DFT results

Calculations on HCN* on Ir(211) with rev-vdW-DF2 yield a shortest bond from adsorbate C to surface Ir of 2.00 Å, a shortest bond from adsorbate N to surface Ir of 1.92 Å, a C-H bond length within the adsorbate of 1.09 Å and a C-N bond length within the adsorbate of 1.26 Å. Calculations on CH3CNCH2(ads) on IrAl(110) with Al/Ir termination with rev-vdW-DF2 yield a shortest bond from adsorbate C to surface Ir of 2.05 Å, a shortest bond from adsorbate N to surface Al of 1.91 Å, a C-H bond length within the adsorbate of 1.10 Å, a longest C-N bond length within the adsorbate of 1.46 Å and a C-C bond length within the adsorbate of 1.50 Å.